Computed values

PBEsol gives NaBaZnSb [F-43m] (remark: doubtful) a hole mass (harmonic mean over directions) of 1.169 m_e.